CGe₄Si₁₁ [No. 8] was studied in HSE06, where its electronic density of states near the Fermi level (within about 0.4 eV) equals 0.017 states/eV per atom.